DFT results

Crystal, Symmetry, System, Theory, Workfunction [eV]
Rh2TiAl, I4/mmm, "(101) surface, ending in Rh over Al", r2SCAN, 4.44